First-principles data

r2SCAN gives W6RuC7 [P63/mmc] a relative mass increase Δm/m_0 for the first Ni uptake step of 109.4 %.

r2SCAN gives W₃ReC₄ [P6̄m2, No. 187] a relative mass increase Δm/m_0 for the first Ni uptake step of 2.5 %.